Calculated properties

Compound & Space group & System & Functional & Remark & Result \\
\hline
BaCaZn & C2/m & (010) surface, 6.7 Å film & PBEsol & - & surface energy σ 0.5 J m-2 \\
Nb2C & P-3m1 & Y substituting for Nb, 1 in 18 & r²SCAN-L & doubtful: it includes the strain energy of another functional's geometry & substitution energy 1.4 eV \\
chalcopyrite copper aluminium disulphide & I$\bar{4}$2d & platinum incorporated on the copper sublattice, site fraction 1/8 & SCAN+rVV10 & doubtful: it includes the strain energy of another functional's geometry & substitution energy 2.1 eV \\
ordered Sn$_{0.25}$Ge$_{0.75}$ & Cmcm & (001) slab, H-capped slab of thickness 8.3 Å & PBEsol+D3(BJ) & doubtful: it includes the strain energy of another functional's geometry & excess energy per unit surface area vs. the bulk and free H$_{2}$ molecules 0.563 J m-2 \\
Ga$_{6}$InP$_{7}$ & R3 & neutral gallium vacancy (site 2 of 2), 28-atom supercell, referenced to the pure elements & PBEsol+D3(BJ) & doubtful: it includes the strain energy of another functional's geometry & formation enthalpy 4.7 eV \\
Cu$_{2}$In$_{2}$Co & Fmmm & - & r2SCAN & doubtful & volume 16 Å3/atom \\
GaNi$_{2}$La$_{2}$ & Cmmm & - & optB88-vdW & doubtful: it includes the strain energy of another functional's geometry & formation energy -0.5 eV per atom \\
PtRhMnMg & F$\bar{4}$3m & (110) slab, 4.3 Å thick layer & PBEsol & - & work function 4.3 eV \\
Ag$_{2}$Ca$_{3}$Ba$_{2}$ & C2/m & (110) slab, 12.6 Å thick layer & r2SCAN & - & surface energy σ 0.5 J m-2 \\
Li3Tl2Br5 & C2/m & neutral Br vacancy (site 1 of 3), 30-atom cell, from the pure elements & HSE06 & doubtful: it includes the strain energy of another functional's geometry & formation enthalpy 3.7 eV \\
Ti$_{4}$C$_{3}$As & P6$_{3}$/mmc & - & r²SCAN+rVV10 & - & DOS within ~0.4 eV of E$_{F}$ 0.338 states/eV per atom \\
PtTaSe$_{2}$Te$_{2}$ & P$\bar{3}$m1 & arsenic incorporated on the selenium sublattice, site fraction 1/8 & r2SCAN & doubtful: it includes the strain energy of another functional's geometry & substitution energy 0.5 eV \\
double perovskite ScCa$_{2}$SbO$_{6}$ & - & (010) slab, 5.6 Å thick layer & r2SCAN & - & electron affinity (EA) 2.7 eV \\
Co$_{2}$NbMg & Fm$\bar{3}$m & (110) slab, 8.4 Å thick layer & HISS & - & work function 4.4 eV \\
CsLiTiF6 & P312 & (11-20) surface, 10.6 Å film & r2SCAN & - & computed electronic band gap 2.7 eV \\
MnNaRb$_{2}$O$_{4}$ & P2$_{1}$/m & (010) slab, 8.9 Å thick layer & r2SCAN & - & surface energy σ 0.5 J m-2 \\